Computed values

[one-shot HSE06 on r2SCAN+rVV10 orbitals and geometries] a free-standing (101) film of 6 cation layers cut from tetragonal (P42/nmc) ZrO2, indexed on a 3.6 × 3.6 × 5.2 Å cell, with 2 H2O taken up on each face, doped with 1 Ti for Zr per 45 Å² cell, dopants in the middle layers (remark: not checked against measurements): ΔE_sol (host + rutile TiO₂ → doped host + monoclinic ZrO₂) = 0.336 eV per Ti
[r2SCAN-D4/SMD//B3LYP-D4] aqueous-phase H₂O₂ oxidation of the SiH(SiH₃)₂-SiH₃ cluster model of Si at its Si-Si bond, 1 further explicit water, etchant at 1 mol/L, an alternative to the lowest path found, one-step oxidation (remark: this method missed its lab check): ΔG‡ at 25 °C (maximum rise in G from the reactants or any prior minimum) = 129.2 kJ/mol